Calculated properties

Calculations on BaBeH₄ (space group P4₂/nmc) with r2SCAN meta-GGA yield a distance to the next valence band of 0.00 eV.